Simulation summary

Calculations on Na at the Hf position in Ta₃HfC₂ (P3̄m1, no. 164) (25% Na doping) with SCAN+rVV10 yield a DOS within ~0.4 eV of EF of 0.512 states/eV per atom.
Calculations on a free-standing 2D crystal of Sc₂MgBr₆ (C2/m, no. 12) (1 monolayer) with N12 yield a DOS within ~0.2 eV of EF of 0.690 states/eV per atom.
With DFT (r2SCAN), we obtain for a neutral H interstitial in Ti₅P₃ (P6₃/mcm, no. 193) (supercell size: 32 atoms) a displacement d_max of the most displaced host atom of 0.019 Å.
Calculations on P substituting for N in Ga4NAs2Sb (I-4) (1 in 4) with DFT (r2SCAN) yield a substitution energy E_sub of -0.59 eV.
Calculations on the (100) surface of InGa2P3 (C2/m) (17.9 Å film) with hybrid DFT (HSE06) yield a calculated direct band gap of 1.328 eV.
Calculations on the (001) surface of Ta10W (C2/m) (6.2 Å film) with hybrid DFT (HSE06) (remark: doubtful: it includes the strain energy of another functional's geometry) yield a surface energy of 3.09 J m⁻².
Calculations on Au at the Nb position in 1T-niobium disulfide (1/9 substitution) with HSEsol yield a DOS within ~0.4 eV of EF of 0.345 states/eV per atom.
Calculations on Al₄Ga₁₂AsN₁₃P₂ (P3m1, no. 156) (intermediate pair) with DFT (PBEsol) (remark: doubtful: the reference from which the result counts may be unsound) yield a pair interaction energy E_int (negative values indicate attraction) of -1.786 eV.
Calculations on HfTiCrN₃(112̄0) (P3m1, no. 156) (7.7 Å slab) with HSE03 (remark: not the ground state; doubtful: the cells may be in different spin or electronic states, so their differences needn't come from the stated change) yield a net magnetic moment μ of 0.54 μ_B/atom.
Calculations on Lu at the Pt position in fluorite-type platinum dialuminide (Fm3̄m, no. 225) (1/16 substitution) with DFT (r2SCAN) yield a unit-cell edge length a of 5.920 Å, a mean distance between the dopant and its 8 nearest neighbours of 3.010 Å and a volume change per atom of 0.748 %.
Calculations on the (100) surface of LaPd5Ag2 (I4/mmm) (4.2 Å film) with hybrid DFT (HSE06) yield a WF of 3.87 eV.
Calculations on a neutral Sr-on-Si antisite in SrSiO3 (Pm-3m) (40-atom cell, from the pure elements) with DFT (PBEsol) (remark: doubtful) yield a formation energy of 8.15 eV.